Calculated properties

the gas-phase formation of WH3(O)F and SiH3F from WH2(O)F2 and SiH4 via ligand exchange was studied in r2SCAN-D4//ωB97X-D3(BJ) (remark: not checked against measurements), where its ΔH_r(T = 298 K) equals -19.6 kJ mol⁻¹.
the gas-phase silylation WH2Cp2 + SiHCl3 → WH(SiCl3)Cp2 + H2 was studied in r2SCAN-D4//ωB97X-D3(BJ) (remark: not checked against measurements), where its ΔH_r(T = 298 K) equals -61.5 kJ mol⁻¹.
the gas-phase ligand exchange TiF4 + SiCl(CH3)3 → TiClF3 + SiF(CH3)3 was studied in CCSD(T)//ωB97X-D3(BJ) (remark: not checked against measurements), where its ΔH_r(T = 298 K) equals -18.1 kJ mol⁻¹.
the gas-phase ligand exchange Co(Me-amd)2 + AlH3 → CoH(Me-amd) + AlH2(Me-amd) (Me-amd: N,N'-dimethylacetamidinate) was studied in PW6B95-D3(BJ)//ωB97X-D3(BJ) (remark: not checked against measurements), where its ΔH_r(T = 298 K) equals -60.9 kJ mol⁻¹.